Calculated properties

When Sc2Al intermetallic (I4/mmm) is calculated with r2SCAN meta-GGA, the Im ε_inter at ħω = 0.5 eV is 56, the Im ε_inter at ħω = 0.75 eV is 46, the Im ε_inter at ħω = 1 eV is 36, the Im ε_inter at ħω = 1.25 eV is 27, the Im ε_inter at ħω = 1.5 eV is 20 and the Im ε_inter at ħω = 2 eV is 13.

When Ag5Ge2Te7 (C2) is calculated with r2SCAN+rVV10, the calculated E_g is 0.00 eV.

When the thallium copper bromide TlCu2Br8 (P-1) is calculated with r2SCAN+rVV10, the nearest-neighbour Cu–Br distance is 2.37 angstrom and the nearest-neighbour Tl–Br distance is 2.75 angstrom.

When Sr3CoFe2O9 (C2/m) is calculated with r2SCAN+U, the 11 component of the elastic stiffness tensor in Voigt notation is 271 GPa, the 12 component of the elastic stiffness tensor in Voigt notation is 88.0 GPa, the 13 component of the elastic stiffness tensor in Voigt notation is 79.9 GPa, the 22 component of the elastic stiffness tensor in Voigt notation is 279 GPa, the 23 component of the elastic stiffness tensor in Voigt notation is 83.5 GPa and the 33 component of the elastic stiffness tensor in Voigt notation is 293 GPa.